r2SCAN+rVV10 run on antipolar o-Hf0.5Zr0.5O2 (Pbca) with 6.25% Gd cation substitution compensated by 1.56% vacancies on the O sublattice, clamped to the polar phase's (111) plane at -2% biaxial strain, in its own lowest orientation, one quasi-random Hf15Zr15Gd2O63 cell finished: average effective coordination number of Gd = 6.4, average bond length of Gd = 2.271 Å, average effective coordination number of Hf = 6.8, average bond length of Hf = 2.119 Å, average effective coordination number of Zr = 6.7, average bond length of Zr = 2.132 Å
r2SCAN+rVV10 run on Hf0.5Zr0.5O2 in the monoclinic P21/c phase, Gd substituting on 6.25% of cation sites and F on 3.12% of anion sites, stress-free, one quasi-random Hf15Zr15Gd2O62F2 cell finished: average effective coordination number of Gd = 6.8, average bond length of Gd = 2.275 Å, average effective coordination number of Hf = 6.7, average bond length of Hf = 2.129 Å, average effective coordination number of Zr = 6.7, average bond length of Zr = 2.142 Å
r2SCAN+rVV10 run on t-phase (P42/nmc) ZrO2 with Gd and Ge dopants on 6.25% and 3.12% of the cation sites and compensating vacancies on 1.56% of the O sublattice, stress-free, one quasi-random Zr29Gd2GeO63 cell finished: average effective coordination number of Gd = 7.9, average bond length of Gd = 2.348 Å, average effective coordination number of Zr = 6.7, average bond length of Zr = 2.153 Å, average effective coordination number of Ge = 4.0, average bond length of Ge = 1.786 Å
r2SCAN+rVV10 run on monoclinic P21/c HfO2 with 6.25% cation-site Gd doping and 1.56% of O sites vacant for charge compensation, clamped to the polar phase's (111) plane at -1% biaxial strain, in its own lowest orientation, one quasi-random Hf30Gd2O63 cell (remark: the monoclinic phase is strongly distorted) finished: average effective coordination number of Gd = 6.6, average bond length of Gd = 2.312 Å, average effective coordination number of Hf = 6.3, average bond length of Hf = 2.115 Å, average effective coordination number of O = 3.2, average bond length of O = 2.125 Å